* 15R-silicon carbide (No. 160), -0.5% isotropic strain within the (0001) plane: BLYP+D3(BJ) hole effective mass m_h* harmonically averaged over directions 0.760 m_e; vs experiment: unstrained SiC (phase not stated): hole mass = 1 m_e (mean value)